DFT (PBEsol) predicts that a 2D slab of Al3 B1 N4 (remark: doubtful: the cell and its end members may not have kept one structure) has an E_mix (reference: BN and AlN sheets of the same type) of 192.8 meV atom⁻¹.
PBE+D3 gives a 2D slab of Al1 B3 N4 (remark: doubtful: the cell and its end members may not have kept one structure) an E_mix (reference: BN and AlN sheets of the same type) of 261.7 meV atom⁻¹.
SevenNet-l3i5 (machine-learned potential) predicts that a 2D slab of Al2 B1 N3 (remark: doubtful: the cell and its end members may not have kept one structure) has an E_mix (reference: BN and AlN sheets of the same type) of 75.69 meV atom⁻¹.
LDA (VWN) predicts that a sheet of AlB2N3 (remark: doubtful: it includes the strain energy of another functional's geometry) has an E_mix (reference: BN and AlN sheets of the same type) of 122.0 meV atom⁻¹.
DFT (LDA) gives a 2D slab of Al1 B1 N2 (remark: doubtful: the cell and its end members may not have kept one structure) an E_mix (reference: BN and AlN sheets of the same type) of 289.1 meV atom⁻¹.